Formula & System & Functional & Remark & Lower bound on log10 of the ratio of uptake rates, Cu(111) to HfO2, at 150 °C & Orders of magnitude by which uptake on Cu(111) is faster than on HfO2 at 150 °C, upper limit \\
\hline
bare Cu(111) versus amorphous HfO2 with 6.7 OH per nm² & initial uptake of (cyclopentadienyl)tris(dimethylamido)hafnium after the inhibitor 1,3-dimethylimidazol-2-ylidene (100 Pa; a full layer wherever it stays), precursor at 10 Pa & transition-state theory on rev-vdW-DF2//r2SCAN+rVV10 (no better than guessing on published processes) & this method missed its lab check on sticking probabilities; first steps on ideal surfaces, not a film's selectivity; one patch of a glass that a learned potential made; the limits are for a further step that takes 1 s or no time; this approach missed its lab check on selectivity; uptake on Cu(111) is rough & -21.0 & -17.2 \\